Computed values

With r2SCAN, we obtain for the (11$\bar{2}$0) Nb$_2$CN surface (P6$_3$/mmc) (thickness t = 4.7 Å) an E$_{surf}$ of 2.6 J/m².
With HISS, we obtain for the (10$\bar{1}$0) TiNi$_3$Zn$_2$ surface (P$\bar{3}$m1) (thickness t = 7.1 Å) an electron work function of 4.0 eV.
With vdW-DF-C09, we obtain for an As-on-Se substitution in PdSiS$_2$Se (C2/m) (substitution level 1/6) a total magnetic moment per cell of 0.998 Bohr magnetons and a maximum spin magnetic moment on a single atom of 0.201 Bohr magnetons.
Calculations on a neutral missing Al atom (site 1 of 4) in Mg$_3$LaAl$_8$ (P3) (supercell size: 36 atoms) with LDA+SOC yield a density of states within about 0.4 eV of the Fermi energy of 0.462 states/eV per atom.
Calculations on the (100) Ag$_2$S$_3$ surface (Fdd2) (thickness t = 15.0 Å) with mBEEF yield a CBM depth below vacuum of 4.4 eV.
Calculations on a Cu-on-In substitution (11-fold site) in Ni$_2$In$_3$ (P$\bar{3}$m1) (substitution level 1/18) with r2SCAN (remark: doubtful: the average over energy may be far from the value at the Fermi level itself, and can even change the other way) yield a density of states within about 0.4 eV of the Fermi energy of 0.361 states/eV per atom.
With MS-B86bl, we obtain for a W-on-Nb substitution in Sc$_2$NbSi$_2$ (P4/mbm) (substitution level 1/6) a density of states within about 0.4 eV of the Fermi energy of 0.747 states/eV per atom.
Calculations on the (100) MgGa$_2$SiN$_4$ surface (I$\bar{4}$2m) (thickness t = 11.4 Å) with PBEsol+D3(BJ) yield a CBM depth below vacuum of 5.6 eV.
With PBEsol, we obtain for a neutral O vacancy in RuO2 (P42/mnm) (24-atom cell) an average outward displacement of the defect's nearest neighbors of -0.013 angstrom and a largest displacement magnitude among host-lattice atoms of 0.039 angstrom.
With HISS, we obtain for the (001) surface of Sr2CuP2O8 (C2/m) (6.3 Å film) (remark: not the ground state) a computed electronic band gap of 4.8 eV.
With HISS, we obtain for EuIrSn2 (Cmcm) a density of states within about 0.2 eV of the Fermi energy of 0.291 states/eV per atom, a DOS spin polarization near E$_F$ of -5.20 % and a maximum spin magnetic moment on a single atom of 6.953 Bohr magnetons.
With r2SCAN, we obtain for a neutral missing As atom (site 6 of 8) in ordered In$_{0.75}$Al$_{0.25}$As (R3m) (48-atom supercell, referenced to the pure elements) (remark: doubtful) a ΔE$_f$ of 2.7 eV.
Calculations on the (10-10) surface of Sc4Ag2InAl (R-3m) (4.2 Å film) with r2SCAN yield an E$_{surf}$ of 1.4 J/m².
Calculations on a neutral missing N atom (next to 2 Hf and 4 Ti) in ordered Hf$_{0.25}$Ti$_{0.75}$N (I4/mmm) (32-atom supercell, referenced to the pure elements) with r2SCAN yield a ΔE$_f$ of 3.5 eV.
Calculations on the (110) CsRbTe$_3$ surface (Cmc2$_1$) (thickness t = 20.5 Å) with LDA yield a computed E$_g$ (direct) of 0.683 eV.
With HISS, we obtain for Hg₂Ge₂P₃As (C2, monoclinic) a computed maximum bandgap in the neighbourhood of the Fermi energy of 1.033 eV and a computed highest occupied to lowest unoccupied eigenvalue gap of 1.033 eV.
Calculations on an atomically thin sheet of NiBi$_2$F$_8$ (C2/m) (1 layer thick) with HISS (remark: not the ground state) yield an ionization energy of 9.9 eV.
With BEEF-vdW, we obtain for Sn substituting for Ga in a sheet of GaAlSe3 (1 in 6) a CBM depth below vacuum of 5.6 eV.
Calculations on a Ga-on-Ti substitution in pyrochlore lutetium dititanate (substitution level 1/8) with HSE06 (remark: doubtful: the cell isn't fully relaxed) yield a computed maximum bandgap in the neighbourhood of the Fermi energy of 4.088 eV, a computed highest occupied to lowest unoccupied eigenvalue gap of 0.000 eV, a total magnetic moment per cell of 1 Bohr magnetons and a maximum spin magnetic moment on a single atom of 0.104 Bohr magnetons.
Calculations on neutral interstitial Cl in Li$_2$AgMnCl$_6$ (P1) (supercell size: 30 atoms) with HSE06 yield a computed maximum bandgap in the neighbourhood of the Fermi energy of 1.758 eV, a computed highest occupied to lowest unoccupied eigenvalue gap of 0.680 eV, a total magnetic moment per cell of 11 Bohr magnetons and a maximum spin magnetic moment on a single atom of 3.940 Bohr magnetons.
With HSE06, we obtain for the (11$\bar{2}$0) Ni$_3$Au$_2$CuSn$_6$ surface (P$\bar{3}$1m) (thickness t = 10.6 Å) (remark: doubtful: it includes the strain energy of another functional's geometry) an E$_{surf}$ of 1.0 J/m².
Calculations on a neutral missing Si atom (site 4 of 5) in Ge$_4$Si$_5$C$_3$ (P3m1) (48-atom supercell, referenced to the pure elements) with r2SCAN (remark: doubtful: a label or description may not fit the structure that was computed) yield a ΔE$_f$ of -0.6 eV.
Calculations on the (010) La$_3$Ni$_4$Si$_2$ surface (C2/m) (thickness t = 6.0 Å) with PBEsol yield an electron work function of 3.3 eV.
Calculations on the (001) Ti$_2$Sn surface (Cmcm) (thickness t = 8.9 Å) with r2SCAN+D3(BJ) yield a density of states within about 0.2 eV of the Fermi energy of 1.336 states/eV per atom.